r²SCAN+D3(BJ)-ATM run on P₄O₃S₃ (C2) finished: computed energy band gap = 2.31 eV
HSEsol run on MoCrS4 (P-6m2), -1.2% biaxial strain in the (0001) plane finished: computed energy band gap = 0.84 eV